| crystal | symmetry | method | atomic volume [Å^3/atom] |
|---|---|---|---|
| Mg2 S3 Se1 Sn2 | #25 | AM05 | 28.7 |